Computed values

formula & symmetry & case & functional & remark & result \\
\hline
C8H12Cl4N4O2V2 & P-1 & under 0.5 GPa pressure & PBEsol+SOC & - & largest local magnetic moment (spin contribution) 0.921 Bohr magnetons; maximum absolute local orbital moment 0.010 Bohr magnetons \\
ordered Hf0.25Zr0.75P & P-6m2 & - & optB88-vdW & - & electronic DOS in a window of about ±0.4 eV centered on the Fermi energy 0.316 states/eV per atom \\
Pt2In & P63/mmc & - & MS0 & - & computed electronic band gap 0.00 eV \\
LuZrSi2 & Amm2 & on the lattice of YLuSi2 & hybrid DFT (HSE06) & - & computed electronic band gap 0.00 eV \\
CuFeBr2I2 & P1 & - & hybrid DFT (HSE06) & - & ΔEf -0.66 eV/atom \\
Hg2SnSTeSe & Cmcm & - & DFT (r2SCAN) & - & calculated density 8.178 g/cc; mean nearest-neighbour (NN) spacing 2.844 Å; unit-cell parameter a 5.809 Å; b lattice parameter 18.30 Å; lattice parameter c 5.797 Å; Hg-site bond length averaged over the 6 nearest neighbours 2.963 Å \\
PbCd2STe2 & Imm2 & +1% equibiaxial strain in (001) & hybrid DFT (HSE06) & - & atomic volume 35.5 Å^3/atom \\
CaSF6 & C2/m & - & MS1 & doubtful & hole effective mass mh* harmonically averaged over directions 2.067 m0 \\
Pt2Pd3Si4 & P3m1 & at 2.5 GPa & r2SCAN+D3(BJ)-ATM+SOC & - & electronic DOS in a window of about ±0.2 eV centered on the Fermi energy 0.368 states/eV per atom \\
Pd8Sn3 & C2/m & +4.5% uniaxial strain along [100], other dimensions held & r2SCAN+D3(BJ)-ATM & - & strain energy 20.12 meV/atom; uniaxial normal stress (compression negative) 8.270 GPa \\
BaTeCl & C2/m & - & hybrid DFT (HSE06) & - & ΔEf -2.02 eV/atom \\
ordered Mg0.5Cd0.25Zn0.25O & P3m1 & - & r2SCAN+D4 & - & me* 0.31 m0 \\
CuAgIn2S3Te & Cm & - & sX-LDA & - & computed lowest direct band-gap energy E_dir 0.706 eV \\
Rb2AgNbO4 & I-42m & - & hybrid DFT (HSE06) & - & ΔEf -1.87 eV/atom \\
C52H32N6 & P-1 & under 1 GPa pressure & HSE06+D3 & - & longest center-to-vertex distance in the C coordination polyhedron 1.474 Å; volumetric change -6.943 % \\
rock-salt barium oxide & - & - & AM05 & - & atomic volume 21.1 Å^3/atom \\